Calculated properties

With rev-vdW-DF2, we obtain for the band of the antisymmetric C-H stretch of CH2 bonded to two C (one mode per cell) at the reacting site after the step Ru(chd)(CO)3 → Ru(chd)(CO)2* + CO (chd = 1,3-cyclohexadiene) on alpha-cristobalite SiO2 (101) surface carrying 4.9 × 10¹⁴ single silanols/cm² (1.6 nm² cell) (remark: the product may have lower forms) an average length of the bonds undergoing the stretching vibration of 1.103 Å.
Calculations on a surface Hf atom (bonded to 6 O, and to Cl of the adsorbate; 2.4 Å below the adsorbate-free surface's top heavy atom) beside reacted HCl (split into Cl (on Hf) and H (on O)) on hydroxyl-terminated monoclinic HfO2 (-111) (terminal OH: 2.3 nm⁻², bridging OH: 2.3 nm⁻², H2O: 2.3 nm⁻²) (coverage 0.76 per nm²) with r2SCAN ΔSCF on r2SCAN+rVV10 geometries (remark: its lab check passed, but had no case like this; its calibration, in a metal, may not carry over; other products may be lower; less sure for a transition metal in a compound) yield a Hf 4f7/2 BE (vs. E_vac of the adsorbate-free surface, one-point calibration to experiment) of 21.09 eV.